When a Ga atom (bonded to 4 O; 3.46 Å from the defect) at interstitial H (charge +1; as a hydroxyl; nearest metals In at 2.5 Å, In at 2.7 Å, In at 2.7 Å, Zn at 2.7 Å and Ga at 2.7 Å) in InGaZnO4 (amorphous, quench rate = 3 K/ps) is calculated with LAK on r²SCAN geometries (remark: such values missed their lab check; a learned potential made the glass), the ⁷¹Ga C_Q is 9.3 MHz.